First-principles data

At the r²SCAN level, Mg2Rh (I4/mmm) shows an ε′(633 nm) of -6.5 and a dielectric loss factor ε″ at 633 nm wavelength of 16.
At the r2SCAN+rVV10 level, C10H8Cl2CuN2 (P-1) shows an elastic stiffness C45 of 3.1 GPa, an elastic stiffness C46 of 2.7 GPa and an elastic stiffness C56 of 0.7 GPa.